Calculated properties

HISS run on PdPt5Ge3 (Amm2) finished: V/N = 15 Å3/atom
AM05 run on Ba2IrZnN (P4/mmm), +2% uniaxial strain along [110] finished: V/N = 25 Å3/atom
PET-OMat-S+D3(BJ) (machine-learned potential) run on Sb8Te5S7 (Pm) finished: highest Γ-point phonon frequency of the simulation cell = 297.7 cm^-1, E_mix (ref. Sb2S3 and Sb2Te3, both Pnma) = 42.45 meV/atom
SevenNet-l3i5 (machine-learned potential) run on LiBaAs (P4/nmm) finished: bulk modulus K = 26 GPa
hybrid DFT (HSE06) run on LuGe2NbO8 (I-4) finished: calculated bandgap = 4.5 eV
DFT (r2SCAN) run on HgSb2Te2Cl2 (C2/m) (remark: without LO-TO splitting) finished: highest phonon wavenumber at q = 0 (without LO–TO splitting) = 175 cm^-1
DFT (r2SCAN) run on Sr2HgI4 (R-3m) (remark: doubtful: it includes the strain energy of another functional's geometry) finished: formation enthalpy = -1.8 eV per atom
PBEsol+DMFT run on VTe2 (P-3m1), +1.2% shear strain between [1-100] and [0001] finished: calculated bandgap = 0.0 eV
DFT-PBEsol run on GaAl2As3 (P31m) finished: lowest optical phonon frequency at Γ (imaginary shown as negative) = 62.26 cm^-1
DFT (r2SCAN) run on SiGeO4 (Cc), -0.8% biaxial strain in the (001) plane (remark: doubtful: two programs disagree under PBEsol) finished: ⟨dNN⟩ = 1.638 angstrom
r2SCAN+rVV10 run on Cd4MgBeS2Se4 (Cm) finished: conduction-band effective mass = 0.15 mₑ
hybrid DFT (HSE06) run on VMo (Pm-3m) finished: calculated bandgap = 0.0 eV
MS2 run on Co2Ge2Si (P-3m1) finished: formation enthalpy = -0.2 eV per atom
WC run on Au3Ge (Pm-3m) finished: formation enthalpy = 0.1 eV per atom
hybrid DFT (HSE06) run on LaLiO2 (P63/mmc) finished: calculated bandgap = 4.6 eV
DFT-PBEsol run on TaAgZn2 (P4mm) finished: Debye characteristic temperature from elastic data = 310.2 K
rSCAN run on Pb3S2Se (Immm) (remark: doubtful) finished: hole conductivity effective mass (directional harmonic mean) = 0.139 mₑ
hybrid DFT (HSE06) run on NbW (Cmmm) finished: calculated bandgap = 0.0 eV
hybrid DFT (HSE06) run on AgCu2SbTe4 (I-42m), -0.75% biaxial strain in the (110) plane (remark: doubtful) finished: calculated bandgap = 0.4 eV
PET-OMat-S (machine-learned potential) run on La4SiGeS2 (I-4m2) finished: isotropic shear modulus μ (Hill approximation) = 35.77 GPa, isotropic Young's modulus in the Voigt–Reuss–Hill (VRH) scheme = 90.46 GPa, elastic constant C11 = 142.3 GPa, elastic constant C12 = 27.41 GPa, elastic constant C13 = 22.08 GPa, elastic constant C33 = 148.1 GPa
DFT (LDA) run on WMoRu2 (I4/mmm) finished: N(E) within ~0.2 eV of EF = 0.989 states/eV per atom, Fermi velocity averaged over the Fermi surface = 5.816 10⁵ m/s
hybrid DFT (HSE06) run on Cu2Ag2SnSb (P4mm) finished: N(E) within ~0.2 eV of EF = 0.257 states/eV per atom
DFT (r2SCAN) run on NiCuSb2 (P-3m1), +1% biaxial strain in the (11-20) plane finished: N(E) within ~0.2 eV of EF = 0.359 states/eV per atom, Fermi velocity averaged over the Fermi surface = 7.645 10⁵ m/s, energy relative to the unstrained structure = 1.795 meV/atom, mean in-plane stress (negative in compression) = 1.529 GPa
DFT-PBEsol run on Li2AgSbS4 (I-42m) (remark: without LO-TO splitting) finished: highest phonon wavenumber at q = 0 (without LO–TO splitting) = 391 cm^-1